First-principles data

Compound; Symmetry; Case; Functional; Distance between the Ga-As neighbours that the load stretches most (at 38.5% shear strain) [Å]; Distance between the Ga-As neighbours that the load stretches most (at 42% shear strain) [Å]; Distance between the Ga-As neighbours that the load stretches most (at 45.5% shear strain) [Å]; Distance between the Ga-As neighbours that the load stretches most (at 49% shear strain) [Å]
GaAs; F-43m; ordered alloy with P on 1 of 8 As sites, neutral Ga8As7P cell of symmetry F-43m, in shear on (111) along [11-2], other stresses relaxed; DFT-r2SCAN; 2.586; 2.606; 2.624; 2.631